Computed values

At the r²SCAN+rVV10 level, hexagonal P4O10 in R3c shows a mean Bader charge (P) of 3.83 e and a mean Bader charge (O) of -1.53 e.

At the r²SCAN+rVV10 level, triclinic C₁₅H₁₇NO₄ in P1̄ shows a mean Bader charge (C) of 0.18 e, a mean Bader charge (H) of 0.20 e, a mean Bader charge (O) of -1.26 e and a mean Bader charge (N) of -1.16 e.

According to r²SCAN+U, monoclinic calcium yttrium molybdenum oxide CaYMo₂O₆ in Pm has a nearest neighbours (Mo–O) of 2.00 Å, a nearest neighbours (Y–O) of 2.21 Å and a nearest neighbours (Ca–O) of 2.26 Å.

According to r²SCAN, cubic titanium nitride Ti₄N in Pm3̄m has a reflectance (450 nm) of 52 %, a reflectance (550 nm) of 46 %, a reflectance (633 nm) of 52 % and a reflectance (650 nm) of 52 %.